- TiO2(B) [C2/m, No. 12], uniaxial [010] strain of +2.4%: PBE (remark: doubtful) average electron effective mass 2.34 m_e [measured: unstrained TiO2 (anatase, I41/amd): electron mass 1 m_e (single crystal)]
- GeSe, sheet, +3% biaxial strain in its plane: r2SCAN average electron effective mass 0.23 m_e
- TiSiC2 [P3m1]: LAK (remark: doubtful) average electron effective mass 1.54 m_e
- β-GaSe [P63/mmc]: r2SCAN+D3(BJ) (remark: doubtful) average electron effective mass 0.34 m_e [measured: electron mass 0.5 m_e (hexagonal, in the basal plane)]
- ScSb3Se3Te3 [R3m, No. 160]: PBE+D3(BJ) (remark: doubtful) average electron effective mass 0.14 m_e
- In4TeSe2S [P3m1]: PBE+D3 (remark: doubtful: the gap is so narrow that the bands may be inverted) average electron effective mass 0.06 m_e
- CaSeO4 [F-43m]: PBE average electron effective mass 0.42 m_e
- GaAl2B3N6 [P3m1, No. 156], under +3% shear between [11-20] and [1-100]: r2SCAN (remark: doubtful) average electron effective mass 0.59 m_e